First-principles data

perovskite SrTiO3 with 1 Ta for Ti and 1 N for O in 8 formula units (lowest arrangement found, stress-free, space group P1, pseudocubic axes a ≤ b ≤ c) was studied in PBEsol on r²SCAN+rVV10 geometries (remark: not checked against measurements), where its site-averaged aa component of the Ta Born effective charge tensor equals 7.48 e, its ⟨Z*$_{bb}$⟩ of Ta equals 7.45 e, its average Born effective charge of Ta along the c axis equals 9.07 e, its site-averaged aa component of the O Born effective charge tensor equals -3.26 e, its ⟨Z*$_{bb}$⟩ of O equals -3.25 e and its average Born effective charge of O along the c axis equals -3.06 e.
Within PBEsol on r²SCAN+rVV10 geometries, a rutile cell of 8 TiO$_2$ formula units in which 1 Al and 1 Ta occupy Ti sites (lowest arrangement found, (001) film at 0% biaxial strain, space group Cm, the ideal rutile cell's axes a ≤ b) (remark: not checked against measurements) is found to have a site-averaged aa component of the Ta Born effective charge tensor of 7.09 e, a ⟨Z*$_{bb}$⟩ of Ta of 7.09 e, an average Born effective charge of Ta along the c axis of 8.60 e, a site-averaged aa component of the O Born effective charge tensor of -2.90 e, a ⟨Z*$_{bb}$⟩ of O of -2.90 e and an average Born effective charge of O along the c axis of -3.40 e.
yttrium- and tantalum-doped TiO$_2$ anatase (1 Y and 1 Ta in place of titanium in 8 formula units) (lowest arrangement found, stress-free, space group P1, the ideal anatase cell's axes a ≤ b) was studied in PBEsol on r²SCAN+rVV10 geometries (remark: not checked against measurements), where its site-averaged aa component of the Ta Born effective charge tensor equals 8.78 e, its ⟨Z*$_{bb}$⟩ of Ta equals 7.18 e, its average Born effective charge of Ta along the c axis equals 7.01 e, its site-averaged aa component of the O Born effective charge tensor equals -3.14 e, its ⟨Z*$_{bb}$⟩ of O equals -3.02 e and its average Born effective charge of O along the c axis equals -2.67 e.
a perovskite BaTiO$_3$ supercell of 8 formula units with 1 Ti replaced by Al and another 1 by Ta (lowest arrangement found, stress-free, space group Cm, pseudocubic axes a ≤ b ≤ c) was studied in PBEsol on r²SCAN+rVV10 geometries (remark: not checked against measurements), where its site-averaged aa component of the Ta Born effective charge tensor equals 7.95 e, its ⟨Z*$_{bb}$⟩ of Ta equals 7.95 e, its average Born effective charge of Ta along the c axis equals 6.24 e, its site-averaged aa component of the Al Born effective charge tensor equals 4.18 e, its ⟨Z*$_{bb}$⟩ of Al equals 4.18 e and its average Born effective charge of Al along the c axis equals 3.99 e.
Within PBEsol on r²SCAN+rVV10 geometries, indium- and tantalum-doped TiO$_2$ anatase (2 In and 2 Ta in place of titanium in 8 formula units) (lowest arrangement found, stress-free, space group P-1, the ideal anatase cell's axes a ≤ b) (remark: not checked against measurements) is found to have a site-averaged aa component of the Ta Born effective charge tensor of 5.84 e, a ⟨Z*$_{bb}$⟩ of Ta of 5.54 e, an average Born effective charge of Ta along the c axis of 6.37 e, a site-averaged aa component of the O Born effective charge tensor of -2.77 e, a ⟨Z*$_{bb}$⟩ of O of -2.72 e and an average Born effective charge of O along the c axis of -2.53 e.
Within PBEsol on r²SCAN+rVV10 geometries, gallium- and tantalum-doped TiO$_2$ anatase (1 Ga and 1 Ta in place of titanium in 8 formula units) (lowest arrangement found, stress-free, space group P-42m, the ideal anatase cell's axes a ≤ b) (remark: not checked against measurements) is found to have a site-averaged aa component of the Ta Born effective charge tensor of 5.98 e, a ⟨Z*$_{bb}$⟩ of Ta of 5.98 e, an average Born effective charge of Ta along the c axis of 6.99 e, a site-averaged aa component of the O Born effective charge tensor of -3.07 e, a ⟨Z*$_{bb}$⟩ of O of -3.07 e and an average Born effective charge of O along the c axis of -2.71 e.
Within PBEsol on r²SCAN+rVV10 geometries, dysprosium- and tantalum-doped TiO$_2$ anatase (1 Dy and 1 Ta in place of titanium in 8 formula units) (lowest arrangement found, stress-free, space group P1, the ideal anatase cell's axes a ≤ b) (remark: not checked against measurements) is found to have a site-averaged aa component of the Ta Born effective charge tensor of 8.79 e, a ⟨Z*$_{bb}$⟩ of Ta of 7.18 e, an average Born effective charge of Ta along the c axis of 7.01 e, a site-averaged aa component of the O Born effective charge tensor of -3.14 e, a ⟨Z*$_{bb}$⟩ of O of -3.03 e and an average Born effective charge of O along the c axis of -2.67 e.
a rutile cell of 8 TiO$_2$ formula units in which 1 Pb and 2 Ta occupy Ti sites (lowest arrangement found, stress-free, space group Cm, the ideal rutile cell's axes a ≤ b) was studied in PBEsol on r²SCAN+rVV10 geometries (remark: not checked against measurements), where its site-averaged aa component of the Ta Born effective charge tensor equals 6.35 e, its ⟨Z*$_{bb}$⟩ of Ta equals 6.35 e, its average Born effective charge of Ta along the c axis equals 8.32 e, its site-averaged aa component of the Ti Born effective charge tensor equals 5.18 e, its ⟨Z*$_{bb}$⟩ of Ti equals 5.18 e and its average Born effective charge of Ti along the c axis equals 6.13 e.
zinc- and tantalum-doped TiO$_2$ anatase (1 Zn and 2 Ta in place of titanium in 8 formula units) (lowest arrangement found, stress-free, space group Cm, the ideal anatase cell's axes a ≤ b) was studied in PBEsol on r²SCAN+rVV10 geometries (remark: not checked against measurements), where its site-averaged aa component of the Ta Born effective charge tensor equals 6.61 e, its ⟨Z*$_{bb}$⟩ of Ta equals 6.71 e, its average Born effective charge of Ta along the c axis equals 6.59 e, its site-averaged aa component of the Ti Born effective charge tensor equals 6.65 e, its ⟨Z*$_{bb}$⟩ of Ti equals 6.58 e and its average Born effective charge of Ti along the c axis equals 5.34 e.
a rutile cell of 8 TiO$_2$ formula units in which 1 Mg and 2 Ta occupy Ti sites (lowest arrangement found, stress-free, space group Imm2, the ideal rutile cell's axes a ≤ b) was studied in PBEsol on r²SCAN+rVV10 geometries (remark: not checked against measurements), where its site-averaged aa component of the Ta Born effective charge tensor equals 7.78 e, its ⟨Z*$_{bb}$⟩ of Ta equals 7.78 e, its average Born effective charge of Ta along the c axis equals 7.41 e, its site-averaged aa component of the Ti Born effective charge tensor equals 5.81 e, its ⟨Z*$_{bb}$⟩ of Ti equals 5.81 e and its average Born effective charge of Ti along the c axis equals 7.23 e.
Within PBEsol on r²SCAN+rVV10 geometries, a rutile cell of 8 TiO$_2$ formula units in which 1 Ba and 2 Ta occupy Ti sites (lowest arrangement found, stress-free, space group Cm, the ideal rutile cell's axes a ≤ b) (remark: not checked against measurements; the rutile cell is probably only metastable; the rutile cell is partly reconstructed) is found to have a site-averaged aa component of the Ta Born effective charge tensor of 6.07 e, a ⟨Z*$_{bb}$⟩ of Ta of 6.07 e, an average Born effective charge of Ta along the c axis of 8.42 e, a site-averaged aa component of the Ti Born effective charge tensor of 4.77 e, a ⟨Z*$_{bb}$⟩ of Ti of 4.77 e and an average Born effective charge of Ti along the c axis of 5.63 e.
perovskite SrTiO$_3$ with 1 Ti replaced by Ta and 1 O by N in a supercell of 4 formula units (lowest arrangement found, stress-free, space group P4, pseudocubic axes a ≤ b ≤ c) was studied in PBEsol on r²SCAN+rVV10 geometries (remark: not checked against measurements), where its site-averaged aa component of the Ta Born effective charge tensor equals 7.66 e, its ⟨Z*$_{bb}$⟩ of Ta equals 7.66 e, its average Born effective charge of Ta along the c axis equals 9.32 e, its site-averaged aa component of the O Born effective charge tensor equals -3.31 e, its ⟨Z*$_{bb}$⟩ of O equals -3.31 e and its average Born effective charge of O along the c axis equals -2.97 e.
rutile TiO2 with 1 Gd for Ti and 1 Ta for Ti in 8 formula units (lowest arrangement found, stress-free, space group P1, the ideal rutile cell's axes a ≤ b) was studied in PBEsol on r²SCAN+rVV10 geometries (remark: not checked against measurements), where its site-averaged aa component of the Ta Born effective charge tensor equals 6.76 e, its ⟨Z*$_{bb}$⟩ of Ta equals 6.99 e, its average Born effective charge of Ta along the c axis equals 8.48 e, its site-averaged aa component of the O Born effective charge tensor equals -2.81 e, its ⟨Z*$_{bb}$⟩ of O equals -2.80 e and its average Born effective charge of O along the c axis equals -3.40 e.
perovskite SrHfO3 with 1 Sc for Hf and 1 Ta for Hf in 8 formula units (lowest arrangement found, stress-free, space group P-1, pseudocubic axes a ≤ b ≤ c) was studied in PBEsol on r²SCAN+rVV10 geometries (remark: not checked against measurements), where its site-averaged aa component of the Ta Born effective charge tensor equals 6.79 e, its ⟨Z*$_{bb}$⟩ of Ta equals 6.90 e, its average Born effective charge of Ta along the c axis equals 7.02 e, its site-averaged aa component of the Sc Born effective charge tensor equals 4.52 e, its ⟨Z*$_{bb}$⟩ of Sc equals 4.49 e and its average Born effective charge of Sc along the c axis equals 4.55 e.
a perovskite BaTiO$_3$ supercell of 8 formula units with 1 Ti replaced by Y and another 1 by Ta (lowest arrangement found, stress-free, space group Cm, pseudocubic axes a ≤ b ≤ c) was studied in PBEsol on r²SCAN+rVV10 geometries (remark: not checked against measurements), where its site-averaged aa component of the Ta Born effective charge tensor equals 7.74 e, its ⟨Z*$_{bb}$⟩ of Ta equals 7.74 e, its average Born effective charge of Ta along the c axis equals 6.66 e, its site-averaged aa component of the Y Born effective charge tensor equals 4.98 e, its ⟨Z*$_{bb}$⟩ of Y equals 4.98 e and its average Born effective charge of Y along the c axis equals 4.77 e.